{"formula": "monoclinic ScTaS4", "sg": "P2/m", "xc": "r²SCAN", "V/N [Å³/atom]": 22.3}
{"formula": "tetragonal LiLuO2", "sg": "I41/amd", "xc": "HSE", "V/N [Å³/atom]": 12.0}
{"formula": "CsCl-type PdAl", "xc": "anisotropic Eliashberg theory in PBEsol", "superconducting transition temperature from anisotropic Eliashberg theory [K]": 0.9}
{"formula": "HfTe", "sg": "P-6m2", "xc": "r2SCAN with spin-orbit coupling", "r2SCAN mean spin splitting at E_F [meV]": 113}
{"formula": "trigonal Ga2MoO6", "sg": "P321", "xc": "r2SCAN+U", "shear elastic modulus [GPa]": 81, "elastic modulus (E) [GPa]": 215}
{"formula": "monoclinic Ca(SCN)2", "sg": "C2/c", "xc": "r²SCAN", "remark": "without LO-TO splitting", "highest phonon wavenumber at q = 0 (without LO–TO splitting) [cm-1]": 2088}
{"formula": "hexagonal CaNiAs", "sg": "P63/mmc", "case": "wavelength: 633, thickness: 10", "xc": "PBEsol, from the optical spectrum", "plasma frequency of the Drude term [eV]": 4.58}
{"formula": "tetragonal SrIn2Cl4", "sg": "I-42d", "xc": "r2SCAN+rVV10", "V/N [Å³/atom]": 27.7}